{"formula": "AlMoO7P", "sg": "P21/c", "xc": "r²SCAN+rVV10", "calculated VBM–CBM gap [eV]": 1.7}
{"formula": "BO6PdTa", "sg": "Pna21", "xc": "DFT-r2SCAN", "calculated VBM–CBM gap [eV]": 1.4}
{"formula": "CuAuCdO", "sg": "P4mm", "xc": "DFT-r2SCAN", "calculated VBM–CBM gap [eV]": 0.0}
{"formula": "GaMoNbO7", "sg": "P21/c", "xc": "r²SCAN+rVV10", "calculated VBM–CBM gap [eV]": 2.1}
{"formula": "BiGaO3", "sg": "C2/c", "xc": "DFT-HSE06", "calculated VBM–CBM gap [eV]": 3.8}
{"formula": "O5Sn2TaTl2", "sg": "P21/c", "xc": "DFT-r2SCAN", "calculated VBM–CBM gap [eV]": 0.0}
{"formula": "MgCdSe2", "sg": "Pna21", "xc": "DFT-HSE06", "calculated VBM–CBM gap [eV]": 2.6}
{"formula": "In7O18Pa3", "sg": "P-1", "xc": "DFT-HSE06", "calculated VBM–CBM gap [eV]": 3.7}
{"formula": "Ba2Cr3Hg6O24Os4Sc", "sg": "R-3", "xc": "DFT-HSE06", "calculated VBM–CBM gap [eV]": 1.5}
{"formula": "GaSbSi", "sg": "P-42m", "xc": "r²SCAN+rVV10", "calculated VBM–CBM gap [eV]": 0.0}
{"formula": "Bi2CuO4", "sg": "I4/mmm", "xc": "DFT-HSE06", "calculated VBM–CBM gap [eV]": 2.0, "measured": "Bi2CuO4 (P4/ncc): band gap 1.7 eV"}
{"formula": "KCoO2", "sg": "I-42d", "xc": "DFT-HSE06", "calculated VBM–CBM gap [eV]": 2.8}
{"formula": "B2H8Hg3Te2", "sg": "I213", "xc": "HSE06 with spin-orbit coupling", "calculated VBM–CBM gap [eV]": 3.2}
{"formula": "AcS2Tl", "sg": "P4/mmm", "xc": "DFT-HSE06", "calculated VBM–CBM gap [eV]": 0.5}
{"formula": "F9GeNOTi", "sg": "P213", "xc": "DFT-HSE06", "calculated VBM–CBM gap [eV]": 5.2}
{"formula": "KAgF3", "sg": "Pnma", "xc": "DFT-HSE06", "calculated VBM–CBM gap [eV]": 2.1}
{"formula": "CrRb2S2", "sg": "Immm", "xc": "r²SCAN+rVV10", "calculated VBM–CBM gap [eV]": 1.6}
{"formula": "MgCr3S4", "sg": "C2/c", "xc": "DFT-HSE06", "calculated VBM–CBM gap [eV]": 1.7}
{"formula": "NiO5Te2", "sg": "Pnma", "xc": "r²SCAN+U", "calculated VBM–CBM gap [eV]": 3.1}
{"formula": "Cu2Hf17Pd6", "sg": "I4/mmm", "xc": "DFT-PBEsol", "calculated VBM–CBM gap [eV]": 0.0}
{"formula": "As4Ga2MgSi", "sg": "I-42m", "xc": "DD-RSH-CAM with spin-orbit coupling", "calculated VBM–CBM gap [eV]": 1.6}
{"formula": "B2Be2O5", "sg": "C2", "xc": "DFT-r2SCAN", "calculated VBM–CBM gap [eV]": 6.2}
{"formula": "Ac2NiHfSbAsF4", "sg": "P3m1", "xc": "DFT-HSE06", "calculated VBM–CBM gap [eV]": 0.6}
{"formula": "C2I2PtRb4", "sg": "C2/m", "xc": "DFT-HSE06", "calculated VBM–CBM gap [eV]": 1.7}
{"formula": "BeP2Zn", "sg": "Cmcm", "xc": "DFT-HSE06", "calculated VBM–CBM gap [eV]": 0.0}
{"formula": "SrIrO4", "sg": "P2/c", "xc": "DFT-HSE06", "calculated VBM–CBM gap [eV]": 2.2}
{"formula": "CoSi2Ta", "sg": "Pbam", "xc": "DFT-r2SCAN", "calculated VBM–CBM gap [eV]": 0.0}
{"formula": "O5RuTa", "sg": "P21/c", "xc": "r²SCAN+rVV10", "calculated VBM–CBM gap [eV]": 0.0}
{"formula": "BaLaNiO6Ru", "sg": "R3", "xc": "DFT-HSE06", "calculated VBM–CBM gap [eV]": 2.7}
{"formula": "B4CO6Si", "sg": "F-43m", "xc": "DFT-HSE06", "calculated VBM–CBM gap [eV]": 5.6}
{"formula": "C3Co2La3", "sg": "I4/mmm", "xc": "DFT-r2SCAN", "calculated VBM–CBM gap [eV]": 0.0}
{"formula": "MgZnS2", "sg": "P41212", "xc": "r²SCANh", "calculated VBM–CBM gap [eV]": 4.1}